First-principles data

hexagonal B₂Ir₃Lu [P6/mmm], V_Lu×, 36 atoms per supercell / vdW-DF / electronic density of states near the Fermi level (within about 0.4 eV): 0.358 states/eV per atom
trigonal HgPSb [P3m1], (112̄0) face, 9.6 Å thick film / EV93 / electron affinity (EA): 3.54 eV
rhombohedral Co₃CuMg₂O₈ [R3m], Ir_Co, 1 out of 6 / r2SCAN+rVV10 / total spin magnetic moment of the cell: 4 μB / maximum spin magnetic moment on a single atom: 0.565 μB
w-BN [P63mc], Se substituting for B, 1 in 24 / HSE06 (remark: doubtful: it includes the strain energy of another functional's geometry) / substitutional energy: 15.60 eV
BaSb2P [C2/m] / N12-SX / calculated max. energy gap near EF: 0.252 eV / calculated occupied-unoccupied gap: 0.252 eV
monoclinic La₃Sn₄Y [Cm] / r²SCAN / E_form: -0.89 eV atom⁻¹
BiAs3Se6 [P21/m], (100) surface, 21.9 Å film / HISS / electron affinity (EA): 4.72 eV
rhombohedral Cu₄Ni₂Pt [R3m], Fe_Ni (site 1 of 2), 25% Fe-doped / r²SCAN / electronic density of states near the Fermi level (within about 0.4 eV): 0.640 states/eV per atom / spin polarization near the Fermi level: -39.32 % / total spin magnetic moment of the cell: 3.879 μB / maximum spin magnetic moment on a single atom: 2.879 μB
tetragonal Al₄Pd₅Ta [P4/mmm], (110) face, 8.4 Å thick film / r²SCAN / mean nearest-neighbor separation: 2.574 Å / separation of the film's two opposite outermost atomic planes: 6.495 Å / shortest nearest-neighbor distance: 2.458 Å
YRuO4 [P21/c], (001) surface, 10.8 Å film / r²SCAN / mean nearest-neighbor separation: 1.950 Å / separation of the film's two opposite outermost atomic planes: 10.03 Å / shortest nearest-neighbor distance: 1.803 Å
orthorhombic CdTe₂Zn [Pmc2₁], (110) face, 7.7 Å thick film / HSE12 (remark: doubtful: it includes the strain energy of another functional's geometry) / surface energy per unit area: 0.22 J/m^2
tetragonal Au₃Hf₂ [P4/nmm] / PET-OMat-S (machine-learned potential) / lowest zone-centre optic mode frequency (negative when imaginary): 42.42 1/cm
cubic Cs₂I₆Po [Fm3̄m], (111) face, 6.8 Å thick film / LAK (remark: doubtful: it includes the strain energy of another functional's geometry) / surface energy per unit area: 0.09 J/m^2
orthorhombic Au₂KRb [Amm2] / r²SCAN / E_form: -0.34 eV atom⁻¹
hexagonal HfMoNi₆ [P6̄m2], Mn_Ni (site 1 of 2), 1 out of 18 / HSE06 / substitutional energy: 2.46 eV
Cu3Au-type Ir₃Nb / r2SCAN+rVV10 / calculated band gap: 0.00 eV
tetragonal Fe₂NiPt₃ [P4/mmm], (110) face, 7.6 Å thick film / PBEsol / electronic density of states near the Fermi level (within about 0.2 eV): 1.236 states/eV per atom / spin polarization near the Fermi level: -49.36 % / maximum spin magnetic moment on a single atom: 3.137 μB
triclinic Al₃As₂Sb [P1], V_Al× (site 3 of 6), 24 atoms per supercell / PBEsol / average nearest-neighbor outward relaxation at the defect site: -0.243 Å / maximum host-atom displacement: 0.635 Å
trigonal Al₃CrGe₂Hf₃ [P31m], Hfᵢ×, relative to the pure elements, supercell of 27 atoms / HSE06 (remark: doubtful: it includes the strain energy of another functional's geometry) / formation energy: 5.01 eV
orthorhombic Co₃CuNb₂ [Ama2], (110) face, 8.5 Å thick film / HSE06 / electron work function: 3.94 eV
monoclinic Ba₃Cu₆GeSi₂ [C2/m] / MS1 / electronic density of states near the Fermi level (within about 0.4 eV): 0.393 states/eV per atom
AuAg8, (110) film, about 12 Å thick ({100} on the underlying cubic axes) / HSE06 / electron work function: 4.12 eV
Co₂Si₃, (0001)-oriented film, about 9 Å thick, with aluminum in place of the outermost silicon / PBEsol / electron work function: 3.95 eV
IrNi2 [I4/mmm], (001) surface, 10.3 Å film / HSE06 / electron work function: 4.74 eV